Calculated properties

C6H11Cl3O2 [P21/c], at 4 GPa by HSE06+D3 => unit-cell parameter a 11.90 Å, unit-cell parameter b 4.683 Å, lattice constant c 15.43 Å, mass density 1.963 g/cm^3, avg. NN distance rNN 1.164 Å, shortest bond length from O to its first coordination sphere 0.983 Å
SnNi5 [P-62m] by PET-OMat-S (machine-learned potential) => C44 51.65 GPa, Poisson's ratio (Voigt–Reuss–Hill average) 0.352, longitudinal sound velocity vl (polycrystalline) 5.180 km s⁻¹, speed of sound (shear waves, polycrystal) 2.473 km s⁻¹, Debye characteristic temperature from elastic data 359.7 K
tetragonal SnNi₅Mg [#123] by PET-OMat-S (machine-learned potential) => volume per atom 13.7 Å3/atom
monoclinic C₅H₁₁NO₂ [#14], at 2 GPa by rVV10 (remark: without LO-TO splitting) => ω_max(Γ) 3433 cm⁻¹
tetragonal WO₂ [#141] by MACE-MPA-0 (machine-learned potential) (remark: doubtful: it includes the strain energy of another functional's geometry) => energy relative to the R3m phase -349.4 meV atom⁻¹
tetragonal Ga₂In₄Sb₃As₃ [#115] by SG4 => shear modulus (VRH average) 23.55 GPa, E_VRH 61.36 GPa, C11 85.38 GPa, C12 29.08 GPa, C13 40.95 GPa, C33 74.47 GPa
monoclinic CuCa₂Ge₂ [#12] by r²SCAN => DOS near EF (about ±0.2 eV) 0.302 states/eV per atom
cubic Li₅La [#216] by GGA-PBEsol (remark: without LO-TO splitting) => ω_max(Γ) 428 cm⁻¹
orthorhombic AlPt₂Ca₂ [#71] by r²SCAN => DOS near EF (about ±0.2 eV) 0.380 states/eV per atom
tetragonal CuCa₃N₂O [#123], +3% uniaxial strain along [001] by GGA-PBEsol => DOS near EF (about ±0.2 eV) 0.532 states/eV per atom, E(ε) − E(0) 8.064 meV atom⁻¹, σ (uniaxial, tension positive) 5.612 GPa
triclinic Ga₂AuAgS₈ [#2] by HSE (remark: doubtful: it includes the strain energy of another functional's geometry) => enthalpy of formation -0.09 eV/atom
trigonal AlGa₃N₂As₂ [#156] by GGA-PBEsol => enthalpy of formation -0.25 eV/atom
tetragonal CoErC [#131] by r²SCAN => DOS near EF (about ±0.2 eV) 0.543 states/eV per atom, spin polarisation near the Fermi level -39.61 %, largest on-site spin moment 2.914 μ_B
triclinic Ga₂CdZn₃N₂O₄ [#1], -1.5% uniaxial strain along [100] by GGA-PBEsol => effective mass of electrons 0.13 m0
trigonal Ge₃Sn₈C [#156], +3% biaxial strain in the (0001) plane, other dimensions held by HSE => theoretical electronic band gap 0.00 eV
rhombohedral MoTiSi₆C₈ [#160] by r²SCAN => unit-cell parameter a 3.109 Å, lattice constant c 63.00 Å, mass density 3.857 g/cm^3, avg. NN distance rNN 1.906 Å, shortest bond length from Ti to its first coordination sphere 1.980 Å, longest Ti–X distance (X = first-shell neighbor) 2.110 Å
monoclinic Sn₄SSeTe₂ [#12] by r²SCAN => mass density 6.037 g/cm^3, avg. NN distance rNN 3.012 Å, unit-cell parameter a 14.34 Å, unit-cell parameter b 4.352 Å, lattice constant c 7.528 Å, lattice angle β of the conventional cell 100.1 degrees
LaIrSbO6 [P312], -1.5% biaxial strain in the (0001) plane by MACE-MPA-0 (machine-learned potential) => E(ε) − E(0) 3.786 meV atom⁻¹, mean in-plane stress (negative in compression) -2.869 GPa
ZrIrPb [P-62m] by r2SCAN+SOC => volume per atom 20.0 Å3/atom
trigonal SnSi₅C₃Ge₃ [#156] by GGA-PBEsol => enthalpy of formation 0.22 eV/atom
PbGe3Se6 [Pm], +2.25% shear strain between [100] and [010] by r2SCAN+rVV10 => DOS near EF (about ±0.2 eV) 0.318 states/eV per atom, shear stress τ 0.540 GPa
monoclinic C₂₂H₁₇N [#5], at 2 GPa by non-SCC DFTB+LJ (tight binding) => theoretical min. direct gap 3.561 eV
tetragonal Al₂Ir₂FeMnNb₂ [#115], +1.5% biaxial strain in the (001) plane by PBEsol+SOC => magnetic moment 0.11 Bohr magnetons per atom
tetragonal ordered Mo₂.₅W₀.₅Ru₂ [#123] by r²SCAN => DOS near EF (about ±0.2 eV) 1.222 states/eV per atom